Calculated properties

Q: What does r2SCAN give for ScPdIn5 [P4/mmm]?
A: The CIE 1976 lightness is 85, the CIELAB red-green coordinate a* is -2, the b* is 8 and the colour coordinate C* (CIELAB) is 8.

Q: What does r2SCAN give for Y2WIr3 [P63/mmc]?
A: The CIE 1976 lightness is 78, the CIELAB red-green coordinate a* is -2, the b* is 2 and the colour coordinate C* (CIELAB) is 2.

Task: estimate the r2SCAN result for Mg6CdIn [P-6m2, no. 187].
Answer: CIE 1976 lightness 94, CIELAB red-green coordinate a* 0.00, b* -1 and colour coordinate C* (CIELAB) 1

Task: estimate the r2SCAN result for Y4Pd3Pt [Pmm2].
Answer: CIE 1976 lightness 75, CIELAB red-green coordinate a* 1, b* 4 and colour coordinate C* (CIELAB) 4

Q: What does r2SCAN give for HfTiTa14 [Cmmm, no. 65]?
A: The CIE 1976 lightness is 70, the CIELAB red-green coordinate a* is 16, the b* is 2 and the colour coordinate C* (CIELAB) is 17.

Q: What does r2SCAN give for NiRh5Zn4 [P4/mmm, no. 123]?
A: The CIE 1976 lightness is 80, the CIELAB red-green coordinate a* is -1, the b* is 0.00 and the colour coordinate C* (CIELAB) is 1.

Task: estimate the r2SCAN result for ZrNbIn2 [P4/mmm].
Answer: CIE 1976 lightness 73, CIELAB red-green coordinate a* 3, b* 2 and colour coordinate C* (CIELAB) 4

Q: What does r2SCAN give for LaNi2Al10 [Cmcm, no. 63]?
A: The CIE 1976 lightness is 85, the CIELAB red-green coordinate a* is 0.00, the b* is 2 and the colour coordinate C* (CIELAB) is 2.

Q: What does r2SCAN+rVV10 give for Y4Bi3P [Cmmm]?
A: The CIE 1976 lightness is 66, the CIELAB red-green coordinate a* is 4, the b* is -4 and the colour coordinate C* (CIELAB) is 6.

Q: What does r2SCAN give for HfZrAuZn [Amm2, no. 38]?
A: The CIE 1976 lightness is 75, the CIELAB red-green coordinate a* is 3, the b* is 6 and the colour coordinate C* (CIELAB) is 6.

Task: estimate the r2SCAN result for Pd4Bi [Imma].
Answer: CIE 1976 lightness 82, CIELAB red-green coordinate a* 1, b* 3 and colour coordinate C* (CIELAB) 3

Q: What does r2SCAN give for La5Au4In [P4/mmm, no. 123]?
A: The CIE 1976 lightness is 83, the CIELAB red-green coordinate a* is -5, the b* is 9 and the colour coordinate C* (CIELAB) is 11.

Q: What does r2SCAN+rVV10 give for TlOsOBr4 [C2/m, no. 12]?
A: The CIE 1976 lightness is 58, the CIELAB red-green coordinate a* is -1, the b* is 6 and the colour coordinate C* (CIELAB) is 6.

Task: estimate the r2SCAN result for Eu3Ta2N6 [I4/mmm, no. 139].
Answer: CIE 1976 lightness 60, CIELAB red-green coordinate a* -2, b* 3 and colour coordinate C* (CIELAB) 4

Task: estimate the r2SCAN result for La3Ni2In7 [Cmmm].
Answer: CIE 1976 lightness 78, CIELAB red-green coordinate a* -1, b* 2 and colour coordinate C* (CIELAB) 2

Task: estimate the r2SCAN result for Ag2AuSn2 [P-1].
Answer: CIE 1976 lightness 86, CIELAB red-green coordinate a* 3, b* 1 and colour coordinate C* (CIELAB) 3

Task: estimate the r2SCAN result for Ti4InGa5 [P4/m, no. 83].
Answer: CIE 1976 lightness 76, CIELAB red-green coordinate a* 0.00, b* 0.00 and colour coordinate C* (CIELAB) 0.00

Q: What does r2SCAN give for Ta3NiRu2 [Cmmm, no. 65]?
A: The CIE 1976 lightness is 77, the CIELAB red-green coordinate a* is 1, the b* is 0.00 and the colour coordinate C* (CIELAB) is 1.

Q: What does r2SCAN give for ZrTa3Ru4 [Pmmm, no. 47]?
A: The CIE 1976 lightness is 75, the CIELAB red-green coordinate a* is -1, the b* is -5 and the colour coordinate C* (CIELAB) is 5.

Task: estimate the r2SCAN result for CaY2AgAu2Al3 [Amm2].
Answer: CIE 1976 lightness 79, CIELAB red-green coordinate a* 0.00, b* 4 and colour coordinate C* (CIELAB) 4

Task: estimate the r2SCAN result for Y3Pt8Au [R3m, no. 160].
Answer: CIE 1976 lightness 80, CIELAB red-green coordinate a* -4, b* -1 and colour coordinate C* (CIELAB) 4

Task: estimate the r2SCAN result for Sc6CuSe2 [P-62m, no. 189].
Answer: CIE 1976 lightness 76, CIELAB red-green coordinate a* -1, b* 11 and colour coordinate C* (CIELAB) 11

Q: What does r2SCAN give for Sc4Mg3Rh [P4/mmm, no. 123]?
A: The CIE 1976 lightness is 76, the CIELAB red-green coordinate a* is 1, the b* is 3 and the colour coordinate C* (CIELAB) is 3.

Q: What does r2SCAN give for Y3Ir2Ga9 [Immm]?
A: The CIE 1976 lightness is 80, the CIELAB red-green coordinate a* is 3, the b* is 2 and the colour coordinate C* (CIELAB) is 4.

Q: What does r2SCAN+rVV10 give for BiScSe2 [R-3m, no. 166]?
A: The CIE 1976 lightness is 68, the CIELAB red-green coordinate a* is 3, the b* is -7 and the colour coordinate C* (CIELAB) is 8.

Task: estimate the r2SCAN result for ScCr2Al4 [I4/mmm].
Answer: CIE 1976 lightness 76, CIELAB red-green coordinate a* 2, b* 0.00 and colour coordinate C* (CIELAB) 2

Q: What does r2SCAN give for La2CuAg [Pmc21]?
A: The CIE 1976 lightness is 81, the CIELAB red-green coordinate a* is 1, the b* is 10 and the colour coordinate C* (CIELAB) is 10.

Task: estimate the r2SCAN result for hexagonal niobium diboride.
Answer: CIE 1976 lightness 87, CIELAB red-green coordinate a* -4, b* 6 and colour coordinate C* (CIELAB) 7

Task: estimate the r2SCAN result for La2AgGa7 [P4mm, no. 99].
Answer: CIE 1976 lightness 82, CIELAB red-green coordinate a* 1, b* 0.00 and colour coordinate C* (CIELAB) 1

Task: estimate the r2SCAN result for NbNi4As2 [P42/mnm, no. 136].
Answer: CIE 1976 lightness 76, CIELAB red-green coordinate a* 0.00, b* 3 and colour coordinate C* (CIELAB) 3

Task: estimate the r2SCAN result for BaMoFeP2 [I-4m2, no. 119].
Answer: CIE 1976 lightness 70, CIELAB red-green coordinate a* -1, b* -2 and colour coordinate C* (CIELAB) 2

Q: What does r2SCAN give for Zr2CuAs [P21/m, no. 11]?
A: The CIE 1976 lightness is 72, the CIELAB red-green coordinate a* is -1, the b* is 1 and the colour coordinate C* (CIELAB) is 2.